At the PET-OMAD-S (machine-learned potential) level, Rb$_3$K$_2$AuSb$_2$ (space group R$\bar{3}$m, no. 166) shows a wavenumber of the lowest-lying optical phonon at the Brillouin zone centre (negative if imaginary) of 36.01 cm⁻¹. According to SevenNet-0 (machine-learned potential), MnRh$_2$Pd$_6$ (space group C2/m, no. 12) (remark: not the ground state) has a wavenumber of the lowest-lying optical phonon at the Brillouin zone centre (negative if imaginary) of 85.37 cm⁻¹. According to GGA-PBEsol, HfCoGe$_2$ (space group P4/nmm, no. 129) has a wavenumber of the lowest-lying optical phonon at the Brillouin zone centre (negative if imaginary) of 97.14 cm⁻¹. At the PET-OMAD-S (machine-learned potential) level, Hg$_3$Bi$_3$Te$_5$Se (space group Cm, no. 8) shows a wavenumber of the lowest-lying optical phonon at the Brillouin zone centre (negative if imaginary) of 30.18 cm⁻¹. At the PET-OMat-S (machine-learned potential) level, MgAg$_2$SiSe$_4$ (space group I$\bar{4}$2m, no. 121) shows a wavenumber of the lowest-lying optical phonon at the Brillouin zone centre (negative if imaginary) of 35.66 cm⁻¹. At the rVV10 level, C$_7$H$_{10}$O$_5$ (space group P1, no. 1) (at p = 4 GPa) shows a wavenumber of the lowest-lying optical phonon at the Brillouin zone centre (negative if imaginary) of 103.5 cm⁻¹. According to rev-vdW-DF2, AuCu3-type YSn$_3$ has a wavenumber of the lowest-lying optical phonon at the Brillouin zone centre (negative if imaginary) of 70.84 cm⁻¹. According to rigid-ion Morse (force field), willemite-type zinc orthogermanate (-2% axial strain in the [0001] direction) has a wavenumber of the lowest-lying optical phonon at the Brillouin zone centre (negative if imaginary) of 72.44 cm⁻¹. According to MACE-MPA-0 (machine-learned potential), Mn4CoNi15 (space group P4/mmm) has a wavenumber of the lowest-lying optical phonon at the Brillouin zone centre (negative if imaginary) of 68.04 cm⁻¹. According to rev-vdW-DF2, Pd$_3$Si (space group Pm$\bar{3}$m, no. 221) has a wavenumber of the lowest-lying optical phonon at the Brillouin zone centre (negative if imaginary) of -50.29 cm⁻¹. According to SevenNet-0 (machine-learned potential), ScTi$_2$NiO$_6$ (space group R3, no. 146) has a wavenumber of the lowest-lying optical phonon at the Brillouin zone centre (negative if imaginary) of 154.4 cm⁻¹. At the GGA-PBEsol level, Ag$_3$TaS$_3$Te (space group R3m, no. 160) shows a wavenumber of the lowest-lying optical phonon at the Brillouin zone centre (negative if imaginary) of 45.04 cm⁻¹, an orientationally averaged electronic relative permittivity ε$_r$,∞ of 5.703, a directionally averaged long-wavelength refractive index of 2.388 and an optical anisotropy Δn (n$_e$ − n$_o$) of -0.058. According to HSE, ZnRh7 (space group Fm-3m) has a wavenumber of the lowest-lying optical phonon at the Brillouin zone centre (negative if imaginary) of 118.0 cm⁻¹. According to MACE-MPA-0 (machine-learned potential), HgBeP (space group P6$_3$/mmc, no. 194) has a wavenumber of the lowest-lying optical phonon at the Brillouin zone centre (negative if imaginary) of -94.34 cm⁻¹. At the GGA-PBEsol level, ZrFe2Sn (space group Fm-3m) shows a wavenumber of the lowest-lying optical phonon at the Brillouin zone centre (negative if imaginary) of 205.5 cm⁻¹. At the MACE-MPA-0 (machine-learned potential) level, MgSc3Se (space group Cmmm) shows a wavenumber of the lowest-lying optical phonon at the Brillouin zone centre (negative if imaginary) of -52.35 cm⁻¹. At the MACE-MPA-0 (machine-learned potential) level, K$_2$BiRuO$_6$ (space group Fm$\bar{3}$m, no. 225) shows a wavenumber of the lowest-lying optical phonon at the Brillouin zone centre (negative if imaginary) of -55.28 cm⁻¹. According to SevenNet-l3i5 (machine-learned potential), Mg$_3$Au$_2$Zn (space group Cmmm, no. 65) has a wavenumber of the lowest-lying optical phonon at the Brillouin zone centre (negative if imaginary) of -27.53 cm⁻¹. At the PET-MAD-S 1.6 (machine-learned potential) level, Tl2CdZnF6 (space group Fm-3m) shows a wavenumber of the lowest-lying optical phonon at the Brillouin zone centre (negative if imaginary) of 38.31 cm⁻¹. According to SevenNet-l3i5 (machine-learned potential), MoRu$_2$Al$_6$ (space group Fmmm, no. 69) has a wavenumber of the lowest-lying optical phonon at the Brillouin zone centre (negative if imaginary) of -29.48 cm⁻¹. According to LDA, KSnP (space group P6$_3$mc, no. 186) has a wavenumber of the lowest-lying optical phonon at the Brillouin zone centre (negative if imaginary) of 43.39 cm⁻¹. At the PET-OMAD-S (machine-learned potential) level, In4CdS3 (space group P2/c) shows a wavenumber of the lowest-lying optical phonon at the Brillouin zone centre (negative if imaginary) of 33.92 cm⁻¹. According to PET-MAD-S 1.6 (machine-learned potential), BaMoSe$_4$ (space group I4$_1$/a, no. 88) has a wavenumber of the lowest-lying optical phonon at the Brillouin zone centre (negative if imaginary) of 17.81 cm⁻¹. At the r²SCAN level, HfZrSi$_2$ (space group P4/mmm, no. 123) (+1% axial strain in the [100] direction) shows a wavenumber of the lowest-lying optical phonon at the Brillouin zone centre (negative if imaginary) of 98.27 cm⁻¹. At the GGA-PBEsol level, ZrV$_2$S (space group Cmcm, no. 63) shows a wavenumber of the lowest-lying optical phonon at the Brillouin zone centre (negative if imaginary) of 147.9 cm⁻¹. According to PET-OMat-S (machine-learned potential), MnFe2Al4 (space group R-3m) has a wavenumber of the lowest-lying optical phonon at the Brillouin zone centre (negative if imaginary) of 99.32 cm⁻¹. According to SevenNet-l3i5 (machine-learned potential), Ca$_2$PtCuAl$_4$ (space group Amm2, no. 38) has a wavenumber of the lowest-lying optical phonon at the Brillouin zone centre (negative if imaginary) of 85.96 cm⁻¹. At the PET-OMat-S (machine-learned potential) level, Nd2FeIrO6 (space group P4/mmm) shows a wavenumber of the lowest-lying optical phonon at the Brillouin zone centre (negative if imaginary) of -296.7 cm⁻¹. According to r²SCAN, yttrium monoantimonide (YSb) (space group P4/mmm, no. 123) has a wavenumber of the lowest-lying optical phonon at the Brillouin zone centre (negative if imaginary) of 91.58 cm⁻¹. At the BLYP level, CsLiOsO$_4$ (space group I$\bar{4}$, no. 82) shows a wavenumber of the lowest-lying optical phonon at the Brillouin zone centre (negative if imaginary) of 62.31 cm⁻¹. According to rVV10, C4H7BrINS2 (space group Cc) has a wavenumber of the lowest-lying optical phonon at the Brillouin zone centre (negative if imaginary) of 35.44 cm⁻¹. At the GGA-PBEsol level, LiIrSn$_2$O$_6$ (space group R3, no. 146) shows a wavenumber of the lowest-lying optical phonon at the Brillouin zone centre (negative if imaginary) of 143.5 cm⁻¹.